First-principles data

Compound  Symmetry  System  Functional  Remark  ¹³⁹La isotropic hyperfine coupling constant [MHz]  ¹³⁹La dipolar hyperfine term A_dip (A∥ = A_iso + 2A_dip) [MHz]
hexagonal lanthanum(III) oxide  P3̄m1  silicon–vacancy complex (Si_La–V_La), charge -1, spin 1/2, about C1 symmetry, nucleus: La with 7 O at 2.35 to 2.99 Å, 4.15 Å from the atom with the most spin  DFT-HSE06  this charge is never the stable one; the isotropic part lacks core polarization  1.55  2.67